DFT results

| Compound | System | Theory | Remark | Calculated mean energy of the Se p level in the gap (above the valence band edge) [eV] | Calculated bottom of the Se p level in the gap (above the valence band edge) [eV] | Calculated top of the Se p level in the gap (above the valence band edge) [eV] | Se p gap-state occupancy [%] | Share on Se of the Se p level in the gap [%] |
|---|---|---|---|---|---|---|---|---|
| InGaZnO4 (R3m) with Se on 6.25% of the O sites (3.1×10²¹ cm⁻³) | crystal with Ga and Zn in separate layers, periodic array of neutral dopants, site beside 1 Ga and 3 Zn, at the undoped r2SCAN lattice, site symmetry 3m, no spin-orbit coupling | LAK on r2SCAN geometries | not checked against measurements; another form is close in energy, and other methods may prefer it; the valence band edge is ill-defined | 0.17 | -0.33 | 0.65 | 100 | 30 |
| InGaZnO4 (R3m) with Se on 2.78% of the O sites (1.4×10²¹ cm⁻³) | crystal with Ga and Zn in separate layers, periodic array of neutral dopants, site beside 1 Ga and 3 Zn, at the undoped r2SCAN lattice, site symmetry m, no spin-orbit coupling | r2SCAN meta-GGA | not checked against measurements; another form is close in energy, and other methods may prefer it; the valence band edge is ill-defined | 0.30 | 0.08 | 0.52 | 100 | 31 |